With r2SCAN+rVV10, we obtain for the reaction Ru(tmm)(CO)2* + H2 → Ru(tmm)(CO)2(H2) (which leaves the surface) on amorphous Si3N4 with 4.3 NH2 and 4.3 NH per nm², carrying the product of Ru(tmm)(CO)3 → Ru(tmm)(CO)2* + CO (1.16 nm² cell) (remark: one patch of a glass that a learned potential made; the slab has a lower form) a Bader charge of the reacting N atom at the transition state of -1.54 e and a Bader charge of the reacting Ru atom at the transition state of 0.86 e.